Simulation summary

Q: What does scalar-relativistic r2SCAN give for an isolated pair of neutral K and Ba atoms (lowest electronic state found, positive if the Ba end is positive)?
A: The net electric dipole at a pair distance of 0.6 Å is -1.26 D, the net electric dipole at a pair distance of 0.7 Å is -1.39 D, the net electric dipole at a pair distance of 0.8 Å is -0.02 D, the net electric dipole at a pair distance of 0.9 Å is 0.86 D, the net electric dipole at a pair distance of 1 Å is 2.47 D and the net electric dipole at a pair distance of 1.1 Å is 3.25 D.